GaN (gallium nitride), defect pair of a F substitutional on N and a Li substitutional on Ga (F_N–Li_Ga), charge 0, Cs symmetry, local vibrational mode: the 5th highest of 6, in a phonon gap / r2SCAN meta-GGA / fraction of the mode's kinetic energy localized on the defect's Li atom: 0.29 / fraction of the mode's kinetic energy on one N atom 1.97 Å from the defect Li atom: 0.21 / fraction of the mode's kinetic energy on an N atom 1.96 Å from the defect's Li (larger fraction of 2 such atoms): 0.08 / kinetic energy distribution (KED) fraction for the more weakly contributing of 2 N atoms located 1.96 Å from the defect Li: 0.06 / fraction of the mode's kinetic energy on a nearby Ga atom: 0.06 / tilt of the defect Li atom's oscillation direction away from the c-axis: 25 deg
hexagonal lanthanum oxide, defect pair of an Y substitutional on La and an O interstitial (Y_La–Oᵢ), charge +2, at a 4-fold site of O, C1 symmetry, local vibrational mode: the 2nd highest of 2 / r2SCAN meta-GGA (remark: the structure may be metastable in r2SCAN) / E_kin(atom)/E_kin(mode) for O at 1.47 Å from the defect O (larger ratio of 2 such atoms): 0.32 / fraction of the mode's kinetic energy on the other of the two defect O atoms: 0.30 / proportion of the vibrational mode's kinetic energy carried by one atom of the defect's oxygen pair: 0.20 / mode localization by kinetic energy fraction on the more weakly participating of 2 O neighbors 1.47 Å from the defect's O: 0.18 / inclination to the c axis of the motion of the other atom of the defect's oxygen pair: 43 deg
4H-silicon carbide, defect pair of an O substitutional on C and an O substitutional on C (O_C–O_C), 4H polytype, charge -1, C1 symmetry, local vibrational mode: the only one found about its light atoms, in a phonon gap / r2SCAN meta-GGA / fractional contribution of a nearby carbon atom to the kinetic energy of the mode (greater of 2 such contributions): 0.25 / fractional contribution to the mode's kinetic energy from the defect oxygen atom whose nearest silicon neighbour is further away: 0.18 / fraction of the mode's kinetic energy on a nearby C atom (smaller contribution of 2 such atoms): 0.11 / kinetic energy fraction of the mode localized on a Si neighbor at 1.75 Å from the defect O: 0.04 / fraction of the mode's kinetic energy on the defect O atom that is closer to its nearest Si: 0.04 / kinetic energy fraction of the mode localized on a Si neighbor at 1.82 Å from the defect O: 0.04
AlN (aluminum nitride), defect pair of the N vacancy and H in an interstitial position (V_N–Hᵢ), charge -1, C1 but nearly Cs symmetry, local vibrational mode: the 2nd highest of 3 / r2SCAN meta-GGA / fraction of the mode's kinetic energy localized on the defect's H atom: 0.92 / tilt of the defect H atom's oscillation direction away from the c-axis: 78 deg